Simulation summary

crystal  system  method  remark  O K-edge XANES peak height (absolute cross section, peak 1 of 3) [Mb]  oxygen K-edge photoabsorption cross section at peak 2 of 3 [Mb]  absolute height of the 3rd of 3 oxygen K-edge absorption peaks [Mb]
underdense amorphous InGaZnO4 of density 5.53 g/cm³  O atom (neighbours Ga at 1.85 Å (which has 4 O), Ga at 1.88 Å (4 O), Ga at 1.93 Å (4 O)), melt-quench model no. 3, without defects, 1 eV smearing, energy calibration from the experimental ZnO peak position  r2SCAN with half a core hole  not checked against measurements; a learned potential made the glass  0.89  0.91  1.38